Calculated properties

| Compound | Space group | System | Functional | Remark | Result |
|---|---|---|---|---|---|
| Ge7 Sn5 | P$\bar{4}$m2, no. 115 | In$_\text{Ge}$ (site 4 of 4), site fraction 1/14 | r2SCAN | - | substitution energy 0.27 eV |
| Au5 In1 Pd6(001) slab | Immm, no. 71 | slab thickness = 18.7 Å | PBEsol | - | surface energy 1.53 J/m2 |
| Al3 Sc2 Zn1 | Pmm2, no. 25 | neutral Vac$_\text{Sc}$ (next to 10 Al, 2 Sc and 2 Zn), 36-site supercell, all Δμ = 0 relative to the elemental phases | BLYP | doubtful: it includes the strain energy of another functional's geometry | formation energy 1.92 eV |
| layered perovskite Sr2RuO4 | I4/mmm | (001) surface, 19.0 Å film | PBEsol+DMFT | - | calculated band gap 0.00 eV |
| Mg1 Rh5 Zn4 | P4/mmm, no. 123 | Ga$_\text{Zn}$ (site 2 of 2), site fraction 1/16 | PBEsol | doubtful: the average over energy may be far from the value at the Fermi level itself, and can even change the other way | density of states within about 0.4 eV of the Fermi level 0.799 states/eV per atom |
| Au2 Pd5 V1 | I4/mmm, no. 139 | - | SOGGA | doubtful: it includes the strain energy of another functional's geometry | formation energy -0.19 eV/atom |
| TlZnCl3 | C2/m | neutral Zn vacancy, 30-atom cell | B3PW91 | - | calculated widest gap near the Fermi level 3.503 eV; calculated gap between filled and empty levels 1.351 eV; net spin moment of the cell 2 μB; largest spin moment on one atom 0.319 μB |
| In4Ga3P2As5 | R3m | neutral In vacancy (site 2 of 4), 42-atom cell, from the pure elements | PBEsol | doubtful | formation energy 2.72 eV |
| Au1 In2 Pd8(001) slab | Immm, no. 71 | slab thickness = 18.0 Å | PET-OMat-S (machine-learned potential) | - | surface energy 1.30 J/m2 |
| La2 Pd1 Rh2 | - | (100) film, thickness t ≈ 9 Å (ordered-cell indices), Lu substitution at the outermost La sites | vdW-DF-cx | - | density of states within about 0.2 eV of the Fermi level 0.776 states/eV per atom |
| Mg4ZnSn3 | P4/mmm | (110) surface, 6.8 Å film | HSE06 | doubtful: it includes the strain energy of another functional's geometry | surface energy 0.57 J/m2 |
| LaPt3Sb | I4mm | - | HSE06 | doubtful: it includes the strain energy of another functional's geometry | formation energy -0.96 eV/atom |